compound & symmetry & system & method & result & measured \\
\hline
HfZr3CN3 & P4mm & (110) surface, 6.9 Å film & PBEsol & surface energy 1.6 J/m2 & - \\
zinc-blende CdS & F-43m & - & HSE06 & longitudinal speed of sound in a polycrystal 4.239 km/s; transverse speed of sound in a polycrystal 2.000 km/s; elastic Debye temperature 227.7 K & CdS (P63mc): transverse speed of sound 1.8 km/s (300 K); CdS (wurtzite, P63mc): longitudinal speed of sound 4.24 km/s, Debye temperature 219 K (0 K) \\